Calculated properties

crystal, space group, functional, R at λ = 450 nm [%], R at λ = 550 nm [%], R at λ = 633 nm [%], R at λ = 650 nm [%]
orthorhombic V7Ga3H2, "Cmmm, no. 65", DFT-r2SCAN, 55, 56, 59, 60
tetragonal Pu2TcIn, "P4/mmm, no. 123", DFT-r2SCAN, 56, 62, 63, 63
monoclinic Ba2Ir2InSn3, "Cm, no. 8", DFT-r2SCAN, 40, 42, 48, 49
RbCd4As3, R-3m, r2SCAN+rVV10, 40, 31, 34, 35
tetragonal La2Pd4GaSb3, "P-4m2, no. 115", DFT-r2SCAN, 40, 47, 47, 48
orthorhombic Sr3Pt2Au, "Cmmm, no. 65", DFT-r2SCAN, 52, 51, 55, 55
Ag2ScSn3Se6, C2/m, DFT-r2SCAN, 46, 43, 41, 40
orthorhombic Ca6AgGa5, "Cmmm, no. 65", DFT-r2SCAN, 55, 58, 65, 65
tetragonal Ba2RhPd3Sn4, "P-4m2, no. 115", DFT-r2SCAN, 40, 59, 62, 62
tetragonal ScPd6Al, "P4/mmm, no. 123", DFT-r2SCAN, 63, 60, 56, 55
Mg3Au4Ga4, Immm, DFT-r2SCAN, 64, 66, 70, 71
CsRb4NaBi2, P-6m2, r2SCAN+rVV10, 30, 33, 32, 30